Simulation summary

Q: What does PBEsol give for a neutral La vacancy (site 5 of 5) in La12In3Al [P4/mmm] (32-atom cell, from the pure elements)?
A: The E_form is 1.52 eV.

Task: estimate the PBEsol result for Co₅Al [No. 189] (remark: without LO-TO splitting).
Answer: highest Γ-point phonon frequency 364 cm⁻¹

Q: What does r²SCAN give for a neutral interstitial hydrogen atom (Hᵢ) in LaIrGe [No. 194] (24 atoms/cell)?
A: The largest displacement of a host atom is 0.072 angstrom.

Task: estimate the rev-vdW-DF2 result for the (100) face of BaCuBSe₃ [No. 12] (5.1 Å thick film) (remark: doubtful: it includes the strain energy of another functional's geometry).
Answer: E_surf 0.43 J m⁻²

Task: estimate the TM result for the (001) face of VW₂ [No. 139] (9.2 Å thick film) (remark: doubtful: it includes the strain energy of another functional's geometry).
Answer: E_surf 4.83 J m⁻²

Task: estimate the r²SCAN+rVV10 result for Fe2Co19Pd9 [P-62m] (middle pair).
Answer: electronic DOS in a window of about ±0.4 eV centered on the Fermi energy 0.824 states/eV per atom, spin polarization near the Fermi level -67.65 %, net magnetic moment of the simulation cell (spin only) 44.05 Bohr magnetons, largest single-site spin moment (m_max) 3.215 Bohr magnetons and binding energy Eb of the defect pair (negative for attraction) -0.007 eV

Q: What does r²SCAN give for a neutral missing aluminum atom (v_Al) (next to 6 Al and 6 Cu) in NiCu₂Al₂ [No. 160] (35 atoms/cell)?
A: The electronic DOS in a window of about ±0.4 eV centered on the Fermi energy is 0.447 states/eV per atom.

Task: estimate the r²SCAN result for Na substituting for Ag in chalcopyrite AgGaSe2 [I-42d] (1 in 10).
Answer: a-axis length 6.055 angstrom, lattice constant c 10.94 angstrom, average distance from the dopant site to its 4 nearest neighbors 2.771 angstrom and relative change in volume per atom 0.772 %

Q: What does PBEsol give for Ni₁₀Au₂InCo₃ [No. 47]?
A: The Poisson's ratio (Voigt–Reuss–Hill average) is 0.321, the aggregate compressional wave velocity VP is 5.298 km/s, the polycrystalline transverse sound velocity is 2.721 km/s and the Debye temperature derived from elastic moduli is 397.9 K.

Task: estimate the PBEsol result for CoPt2Pd2 [I4/mmm] (remark: without LO-TO splitting).
Answer: highest Γ-point phonon frequency 255 cm⁻¹

Task: estimate the rev-vdW-DF2 result for a (110) film of La₄Sc (~8 Å thick ({100} of the parent cubic lattice)).
Answer: electronic DOS in a window of about ±0.2 eV centered on the Fermi energy 1.828 states/eV per atom

Task: estimate the PET-OMat-S (machine-learned potential) result for a neutral missing selenium atom (v_Se) (4-fold site) in BaBiSe₃ [No. 2] (30-atom supercell, referenced to the pure elements).
Answer: E_form 0.63 eV

Task: estimate the HSE06 result for the (11-20) surface of InAl3N2P2 [P3m1] (5.3 Å film).
Answer: calculated lowest direct band-gap energy E_dir 1.919 eV

Q: What does HSE06 give for a neutral gold-on-tin antisite (Au_Sn) (next to 4 Au and 8 Pd) in Pd₇Au₆Sn₃ [No. 123] (32 atoms/cell)?
A: The electronic DOS in a window of about ±0.4 eV centered on the Fermi energy is 0.248 states/eV per atom.

Q: What does HISS give for Y2ScRh3 [Cmmm]?
A: The calculated band gap is 0.00 eV.

Task: estimate the r²SCAN result for rhombohedral Ni₃Se₂.
Answer: a-axis length 5.978 angstrom, lattice constant c 7.203 angstrom, density ρ 7.464 g/cm³, ⟨dNN⟩ 2.358 angstrom and min. internuclear distance 2.358 angstrom
As measured, it has a = 6.03 Å (α, heazlewoodite type, X-ray diffraction) and a density of 7.287 g/cm³ (rhombohedral, X-ray density).